crystal, symmetry, theory, remark, Cu2Cd–Ag2Cd mixing energy (P63/mmc endmembers as reference) [meV per atom]
orthorhombic CuAgCd, Cmcm, DFT-PBE, doubtful: the cell and its end members may not have kept one structure, 24.96
trigonal CuAg7Cd4, P-3m1, DFT-PBE, doubtful: the cell and its end members may not have kept one structure, 3.251